First-principles data

Ru(0001), with a full layer of H in fcc hollows, surface Ru atom (bonded to 3 H and 9 Ru, and to In of the adsorbate; 0.1 Å above the adsorbate-free surface's top heavy atom) beside intact adsorbed InCl3, coverage 0.99 per nm² by r2SCAN ΔSCF on r2SCAN+rVV10 geometries (remark: its lab check passed, but had no case like this) => Ru 3d5/2 core-level binding energy (CLBE, Fermi-level reference, aligned to one measured peak) 279.75 eV, Ru 3d5/2 binding energy shift relative to the substrate peak -0.24 eV, initial-state component of the Ru 3d5/2 binding energy shift with respect to the substrate line -0.27 eV, final-state contribution to the Ru 3d5/2 core-level shift relative to the substrate peak 0.03 eV